DFT results

With r2SCANh, we obtain for SnAsF (No. 216) (under 3 GPa) (remark: doubtful: the run may have ended in a false, metastable or unconverged electronic or spin state) a theoretical Eg (direct) of 0.253 eV.